DFT results

cubic Y2O3 (space group Ia-3), interstitial H next to interstitial O, charge +1; r2SCAN (remark: such values missed their lab check, which had only other elements); initial-state Y 3d core-level binding energy shift relative to the pristine crystal for an atom 1.0 Å from the defect center: 0.49 eV; initial-state Y 3d core-level binding energy shift relative to the pristine crystal for an atom 2.9 Å from the defect center: 0.54 eV; initial-state Y 3d core-level binding energy shift relative to the pristine crystal for an atom 3.3 Å from the defect center: 0.20 eV; initial-state Y 3d core-level binding energy shift relative to the pristine crystal for an atom 3.4 Å from the defect center: 0.03 eV; initial-state Y 3d core-level binding energy shift relative to the pristine crystal for an atom 3.7 Å from the defect center: 0.39 eV; initial-state Y 3d core-level binding energy shift relative to the pristine crystal for an atom 3.8 Å from the defect center: 0.36 eV